Computed values

C5H5N3O (P-1) | rVV10 | formation energy: -0.22 eV atom⁻¹
Co3Pt2Al3 (#166), same cell size and shape as Co3Pt2Ni3 | r²SCAN | mean NN distance: 2.421 angstrom | average Al-site bond length (8 nearest neighbors): 2.521 angstrom
VRh (#51) | TPSS | average DOS within approximately ±0.2 eV of the Fermi level: 1.395 states/eV per atom | mean Fermi speed: 2.822 10⁵ m/s
Zr2CoPtCu2Al2 (#115) | HISS | calculated band gap: 0.00 eV